Calculated properties

## Si2CGe [P3m1]
PBE results
density of states within about 0.4 eV of the Fermi level: 0.139 states/eV per atom

## B2 FeRh [Pm-3m]
r2SCAN results
density of states within about 0.4 eV of the Fermi level: 0.646 states/eV per atom
spin polarisation near the Fermi level: -76.40 %
largest spin moment on one atom: 3.346 μB
measured: ordered moment = 3.1 μB (ordered, for Fe, ferromagnetic phase, approximate)

## WCoSi₄ [P4/mmm]
WC results
density of states within about 0.4 eV of the Fermi level: 0.294 states/eV per atom

## Al₆N₅P [P3m1], neutral V_Al center (site 1 of 6), 36-atom cell
PBEsol results
remark: doubtful
density of states within about 0.4 eV of the Fermi level: 0.159 states/eV per atom

## Zr₂TaNb₅N₅ [Pmm2]
PBE results
density of states within about 0.4 eV of the Fermi level: 0.590 states/eV per atom

## TiTaSiGe [Pmm2], Al_Ge center, 25% Al
PBE results
density of states within about 0.4 eV of the Fermi level: 0.509 states/eV per atom

## ordered W₀.₇₅Mo₀.₂₅ [R-3m], under +1% of biaxial strain in the (0001) plane ({111} on the underlying cubic axes)
PBE results
remark: doubtful
density of states within about 0.4 eV of the Fermi level: 0.522 states/eV per atom

## C54-TiSi₂
PBEsol results
density of states within about 0.4 eV of the Fermi level: 0.350 states/eV per atom